{"formula": "colquiriite-type LiCaGaF6", "xc": "DFT (r2SCAN)", "highest phonon frequency [cm-1]": 599, "highest longitudinal phonon frequency at gamma [cm-1]": 599, "mean phonon frequency [cm-1]": 295, "Debye temperature of the mean phonon frequency [K]": 565, "widest phonon gap [cm-1]": 0, "zero point energy [meV/atom]": 54.8}